Simulation summary

NiSi glass (atomic ratio Ni:Si = 73:27)
functional: r²SCAN
remark: a learned potential made the glass; some cells are partly ordered; this method failed its lab check
lattice thermal conductivity at 300 K: 0.91 W/(m K)

CoYAlB glass (atomic ratio Co:Y:Al:B = 68:19:7:6)
functional: r²SCAN
remark: a learned potential made the glass; this method failed its lab check
lattice thermal conductivity at 300 K: 0.63 W/(m K)

FePC glass (atomic ratio Fe:P:C = 80:13:7)
functional: r²SCAN
remark: a learned potential made the glass; this method failed its lab check
lattice thermal conductivity at 300 K: 0.89 W/(m K)

CoFeNbB glass (atomic ratio Co:Fe:Nb:B = 56:22:17:5)
functional: r²SCAN
remark: a learned potential made the glass; this method failed its lab check
lattice thermal conductivity at 300 K: 0.88 W/(m K)